Simulation summary

Crystal, System, Theory, Remark, Electric quadrupole coupling constant C_Q of the O-17 nucleus [MHz], EFG tensor asymmetry
a-InGaZnO4 obtained at a quenching rate of 3 K ps⁻¹, "O atom (bonded to 3 In and 1 Ga at 1.95 to 2.26 Å), pristine structure from quench run 7", r2SCAN, such values missed their lab check; a learned potential made the glass, 2.43, 0.63